Simulation summary

crystal, symmetry, case, theory, cell volume per atom [Å^3/atom]
W2TeMoO12, #47, external pressure of 3 GPa, PBEsol, 14
Mn2PI, #166, -, PET-OMat-S (machine-learned potential), 19